Calculated properties

Task: estimate the SevenNet-0 (machine-learned potential) result for a (001)-oriented surface of rutile hafnium oxide (11.3 Å slab).
Answer: surface energy σ 1.84 J/m2

Q: What does DFT (PBE) give for a (11-20)-oriented surface of AuAsTe2 [P3m1, trigonal] (7.0 Å slab) (remark: doubtful: it includes the strain energy of another functional's geometry)?
A: The surface energy σ is 0.06 J/m2.

Task: estimate the PET-MAD-S 1.6 (machine-learned potential) result for a (100)-oriented surface of indium(I) chloride [Cmcm, orthorhombic] (8.6 Å slab).
Answer: surface energy σ 0.17 J/m2

Task: estimate the DFT (PBEsol) result for a (110)-oriented surface of half-Heusler ScNiSb (19.2 Å slab).
Answer: surface energy σ 1.60 J/m2

Q: What does DFT (PBEsol) give for a (010)-oriented surface of M'-yttrium tantalate [P2/c, monoclinic] (16.3 Å slab)?
A: The surface energy σ is 0.74 J/m2.

Q: What does r2SCAN meta-GGA give for a (10-10)-oriented surface of W2AlN [P6_3/mmc, hexagonal] (4.9 Å slab) (remark: doubtful: it includes the strain energy of another functional's geometry)?
A: The surface energy σ is 2.16 J/m2.

Q: What does DFT (PBEsol) give for a (110)-oriented surface of TaWMo [I4mm, tetragonal] (4.5 Å slab)?
A: The surface energy σ is 3.22 J/m2.

Task: estimate the SevenNet-l3i5 (machine-learned potential) result for a (11-20)-oriented surface of KScO2 [R-3m, rhombohedral] (4.8 Å slab).
Answer: surface energy σ 1.08 J/m2

Task: estimate the PET-MAD-S 1.6 (machine-learned potential) result for the (110) surface of Cd2V2O7 [C2/m] (16.6 Å film).
Answer: surface energy σ 0.55 J/m2

Task: estimate the PET-OMat-S (machine-learned potential) result for the (001) surface of NiAl5 [P2/m] (19.7 Å film) (remark: doubtful: the cells may differ in a second way, such as a distortion that only some of them made, so their differences needn't come from the stated change).
Answer: surface energy σ 0.69 J/m2

Q: What does r2SCAN meta-GGA give for a (010)-oriented surface of Zr2Ti2CrN5 [Immm, orthorhombic] (8.7 Å slab) (remark: doubtful: it includes the strain energy of another functional's geometry)?
A: The surface energy σ is 1.33 J/m2.

Task: estimate the LDA (VWN) result for a (110)-oriented surface of VMn [Pm-3m, cubic] (9.9 Å slab) (remark: doubtful: it includes the strain energy of another functional's geometry).
Answer: surface energy σ 3.61 J/m2